Computed values

1. SiO2(101) (α-cristobalite, single SiOH: 4.9 nm⁻²), V atom (in ClHO2V; bonded to 2 O and Cl, and to O of the surface) of the adsorbed product of the step O-VOCl2* + H2O → O-VOCl(OH)* + HCl (earlier: VOCl3 binds at O-H and loses Cl as HCl), at a coverage of 0.61/nm²: PBEsol ΔSCF on r2SCAN+rVV10 geometries (remark: its lab check passed, but had no case like this; its calibration, in a metal, may not carry over; the product may have lower forms; less sure, as electrons probably drifted into a level that the hole pulls down; less sure for a transition metal in a compound) V 2p3/2 core ionization energy (relative to the vacuum level of the surface with no adsorbate, calibrated using one experimental peak) 522.93 eV